Calculated properties

Q: What does r²SCAN give for cleavage on the (310) plane of C (space group Fd-3m) (a cut that shares one atomic plane's atoms between the two sides)?
A: The longitudinal elastic constant normal to the plane is 1150 GPa.